Calculated properties

formula & case & functional & remark & ³⁵Cl isotropic hyperfine coupling constant [MHz] & b(³⁵Cl) (with A∥ = a + 2b) [MHz] \\
\hline
4H-carborundum & N interstitial defect next to Cl incorporated on the C sublattice (N_i–Cl_C), 4H polytype, charge -1, spin 1/2, on the hexagonal site of C, about Cs symmetry, nucleus: Cl with 3 Si at 1.94 to 2.41 Å and 1 N at 2.16 Å, part of the defect, 1.94 Å from the atom with the most spin & PBEsol on HSE06 geometries & the isotropic part lacks core polarization; in a test radical the isotropic part was over 25% off the all-electron value & 20.6 & 3.39 \\
beta-gallium sesquioxide & Cl incorporated on the O sublattice next to Ca incorporated on the Ga sublattice (Cl_O–Ca_Ga), charge +1, spin 1/2, on the O site with 3 Ga at a mean 1.91 Å and the Ga site with 6 O at a mean 2.00 Å, about C1 symmetry, nucleus: Cl with 2 Ga at 2.24 to 2.41 Å and 1 Ca at 2.55 Å, part of the defect, 3.39 Å from the atom with the most spin & DD-PBE0 on HSE06 geometries & the isotropic part lacks core polarization & -0.35 & 0.21 \\